{"compound": "copper ruthenium fluoride CuRuF₆", "space_group": "P1̄", "method": "PBEsol+U", "electronic contribution to the dielectric constant": 3.25, "lattice contribution to the static dielectric constant": 3.09, "refractive index n": 1.80, "refractive index anisotropy (Δn)": 0.157, "reflectance in the transparent region below the gap": 0.082, "electronic polarisability [Å³ per formula unit]": 10.3}